Compound & Symmetry & System & Functional & Remark & ⟨vF⟩ [×10⁵ m/s] \\
\hline
Cu3Au-type NaPb3 & - & geometry optimized at the r²SCAN level & PBEsol & - & 10.0 \\
CPbSc3 & Pm-3m & geometry optimized at the r²SCAN level & r2SCAN & - & 3.53 \\
B4LaRu4 & P42/n & geometry optimized at the r²SCAN level & HSE06 & - & 2.71 \\
SiTa2V3 & P63/mmc & geometry optimized at the r²SCAN level & r²SCAN with spin–orbit coupling & - & 2.69 \\
Bi2Ge3Te6 & R3m & geometry optimized at the r²SCAN level & r²SCAN with spin–orbit coupling & without dispersion, so weakly bound layers or chains may lie too far apart; its Fermi surface is small, so slight doping could change this greatly; it has a gap, or nearly one, in some functional, so may be no metal & 2.93 \\
Nb3PbS6 & P63/mcm & geometry optimized at the r²SCAN level & HSE06 & - & 4.40 \\
CuHfSi2 & P4/nmm & geometry optimized at the r²SCAN level & PBEsol & - & 5.88 \\
B19 MoRh & Pmma & r2SCAN structure, axes b < a < c & PBEsol & the lattice has imaginary phonons at 295 K in one or more functionals & 6.13 \\
AlB2-type LuB2 & P6/mmm & r2SCAN structure & HSE06 & - & 8.52 \\
Al4Li9 & C2/m & r2SCAN-optimized geometry with lattice parameters b < c < a & PBEsol & - & 7.06 \\
N6Nb5 & P63/mcm & geometry optimized at the r²SCAN level & PBEsol & - & 2.89 \\
θ-CuGa2 & P4/mmm & r2SCAN structure & r²SCAN with spin–orbit coupling & - & 12.7 \\